| compound | system | theory | remark | E$_t$ − E$_v$ (+3/+2), a-In$_2$O$_3$ [eV] | E$_t$ − E$_v$ (+2/0), a-In$_2$O$_3$ [eV] |
|---|---|---|---|---|---|
| an O vacancy with added NH near the interface of amorphous HfO2 on amorphous In2O3 | 2.4 Å into the amorphous In2O3 from interface 1 | HISS | one site in one model; the glass itself may hold the carrier; the passivant doesn't stay bonded at the defect; includes a wider rearrangement of the stack; its depth differs with its charge; the same calculation in HSE06 missed its lab check | 2.42 | 2.26 |